Computed values

crystal  space group  case  method  remark  result
Au6La  C2/c  (100) surface, 7.7 Å thin film  SevenNet-0 (machine-learned potential)  -  γ_surf 0.77 J/m^2
FeCo3Ga2  P4/mmm  -  HSE06 hybrid DFT  -  net magnetic moment μ 1.12 μ_B/atom
CsCl-type AlIr  -  vanadium replacing iridium, substitution level 1/16  MACE-MPA-0 (machine-learned potential)  -  energy of substitution 1.55 eV
ScRhCoSi2  I-4m2  -  GGA-PBEsol  -  mean density of states in a window of roughly ±0.4 eV centred on E_F 0.500 states/eV per atom
Pt2CuZn  R-3m  neutral Cu vacancy, 36-atom cell, from the pure elements  BEEF-vdW  doubtful: it includes the strain energy of another functional's geometry  defect formation energy 0.71 eV
BiAgSF2  Cmcm  (110) surface, 11.0 Å thin film  HSE03  doubtful: the cells may differ in a second way, such as a distortion that only some of them made, so their differences needn't come from the stated change  computed band gap E_g 3.57 eV
AgPt4  C2/m  (001) surface, 12.0 Å thin film  TASK  -  computed band gap E_g 0.00 eV
ZnIrMg4  I4/m  -  rev-vdW-DF2  -  mean density of states in a window of roughly ±0.4 eV centred on E_F 0.431 states/eV per atom
La2STe2  Cmc21  (100) surface, 9.0 Å thin film  N12-SX  -  computed E_g (direct) 1.840 eV
ZrIn3  -  (100) film, about 11 Å thick  r2SCAN meta-GGA  -  electron work function 4.24 eV
Al3InAs2Sb2  P-4m2  neutral arsenic vacancy (V(As)), simulation box of 32 atoms  HSE06 hybrid DFT  -  computed ε(lowest unoccupied) − ε(highest occupied) 0.000 eV
MgLi2Cl4  Cmmm  zinc replacing magnesium (Zn(Mg)), substitution level 1/4  r2SCAN meta-GGA  -  cell parameter a 7.239 angstrom; b-axis lattice constant 10.28 angstrom; lattice parameter c 3.606 angstrom; ⟨d_NN⟩ (dopant site, 6-fold coordination) 2.465 angstrom; change in cell volume per atom -0.420 %
Nb3HfC2N2  Cm  (010) surface, 7.7 Å thin film  GGA-PBEsol  -  mean density of states in a window of roughly ±0.2 eV centred on E_F 0.559 states/eV per atom
WPt6Cu  P4/mmm  Ag substituting for Cu, 1 in 4  r2SCAN meta-GGA  -  mean density of states in a window of roughly ±0.4 eV centred on E_F 0.666 states/eV per atom
Y3Sb2Te  P-3m1  (10-10) surface, 11.2 Å film  GGA-PBEsol  -  γ_surf 1.48 J/m^2
VHf2C3  P-3m1  boron replacing carbon (B(C)) (next to 3 Hf and 3 V), substitution level 1/12  r2SCAN meta-GGA  -  cell parameter a 3.183 angstrom; lattice parameter c 7.747 angstrom; ⟨d_NN⟩ (dopant site, 6-fold coordination) 2.262 angstrom; change in cell volume per atom 0.774 %
Cu3Ag  P4/nmm  (101) surface, 8.0 Å thin film  DFT-LDA  -  computed band gap E_g 0.00 eV
Nb6TaHf  Amm2  manganese replacing tantalum (Mn(Ta)), 25% Mn doping  r2SCAN meta-GGA  -  mean density of states in a window of roughly ±0.4 eV centred on E_F 1.260 states/eV per atom
ordered Hf0.75Zr0.25C  P4/mmm  -  HSE06 hybrid DFT  -  mean density of states in a window of roughly ±0.4 eV centred on E_F 0.100 states/eV per atom
Sn2AuSr  Cmcm  (001) surface, 9.3 Å thin film  BLYP  -  mean density of states in a window of roughly ±0.2 eV centred on E_F 0.495 states/eV per atom
Rh5La2B4  Fmmm  -  MS0  -  mean density of states in a window of roughly ±0.4 eV centred on E_F 0.304 states/eV per atom
Zn3AuMg2  Fmmm  neutral gold-on-magnesium antisite defect (Au(Mg)) (next to 2 Au, 2 Mg and 10 Zn), relative to the pure elements, supercell of 36 atoms  HSE06 hybrid DFT  doubtful: it includes the strain energy of another functional's geometry  defect formation energy 0.13 eV
Ta8Ti  I4/mmm  -  EAM (force field)  -  atomic volume 18.0 Å³/atom
BiNa2Cs  P-3m1  -  DFT-LDA  doubtful: it includes the strain energy of another functional's geometry  ΔH_f -0.44 eV/atom